Crystal; Space group; Method; Lowest optical phonon at the zone centre (negative if imaginary) [cm⁻¹]
InSr2KBr6; R3; MACE-MPA-0 (machine-learned potential); 40.32
Ba2SbZnN; P4/mmm; DFT (PBEsol); -28.79